Computed values

When Ta Σ5(210) with B and Be is calculated with PBE, the boundary energy σGB is -0.950 J/m², the strengthening/embrittling energy (positive if embrittling) is -0.795 eV per solute and the excess free volume per unit boundary area is 0.855 Å.

When the W Σ5(310) CSL boundary with two atoms of boron is calculated with DFT-PBE, the boundary energy σGB is -2.16 J/m², the segregation energy of the least strongly bound solute atom is -4.31 eV and the excess free volume per unit boundary area is 0.463 Å.

We ran DFT-PBE on the (Cu, Ni)-codoped Σ5(210) GB in Al and found that its boundary energy σGB is -0.171 J/m², its separation work is 2.03 J/m², its segregation energy of the least strongly bound solute atom is -0.703 eV and its excess free volume per unit boundary area is 0.788 Å.

We ran PBE on Ru (10-12) twin boundary doped with two B atoms and found that its boundary energy σGB is -0.265 J/m², its strengthening/embrittling energy (positive if embrittling) is 0.727 eV per solute and its excess free volume per unit boundary area is 0.395 Å.

We ran PBE on the (B, Hf)-codoped Σ5(310) GB in Co and found that its boundary energy σGB is -1.16 J/m², its separation work is 4.83 J/m² and its excess free volume per unit boundary area is 1.20 Å.

We ran PBE on the B-doped V Σ3(112) grain boundary and found that its boundary energy σGB is -0.401 J/m², its GB segregation energy is -0.748 eV per solute, its segregation energy of the least strongly bound solute atom is -0.748 eV and its excess free volume per unit boundary area is 0.391 Å.

We ran DFT-PBE on the Ag Σ5(310) GB with Ca and found that its boundary energy σGB is -0.124 J/m², its separation work is 1.65 J/m², its GB segregation energy is -1.10 eV per solute and its segregation energy of the least strongly bound solute atom is -1.10 eV.

We ran DFT-PBE on the aluminum Σ = 11 (113) coincidence-site-lattice boundary containing calcium and found that its boundary energy σGB is -0.036 J/m², its GB segregation energy is -0.553 eV per solute, its segregation energy of the least strongly bound solute atom is -0.553 eV and its excess free volume per unit boundary area is 0.994 Å.

When a Σ7(21-30) zirconium bicrystal with two Ni impurity atoms at the interface is calculated with DFT-PBE, the boundary energy σGB is -0.598 J/m², the GB segregation energy is -1.61 eV per solute, the segregation energy of the least strongly bound solute atom is -1.81 eV and the excess free volume per unit boundary area is 0.542 Å.

We ran DFT-PBE on the Co Σ5(310) CSL boundary with two atoms of boron and found that its boundary energy σGB is -0.800 J/m², its separation work is 4.69 J/m², its segregation energy of the least strongly bound solute atom is -1.00 eV and its excess free volume per unit boundary area is 0.632 Å.

When the Σ11(113) symmetric tilt grain boundary of aluminum doped with two nickel atoms is calculated with PBE, the boundary energy σGB is 0.058 J/m², the separation work is 1.74 J/m² and the excess free volume per unit boundary area is 0.609 Å.

We ran DFT-PBE on the Al Σ11(113) grain boundary co-doped with Au and Ni and found that its boundary energy σGB is -0.099 J/m², its separation work is 1.75 J/m², its segregation energy of the least strongly bound solute atom is -0.348 eV and its excess free volume per unit boundary area is 0.707 Å.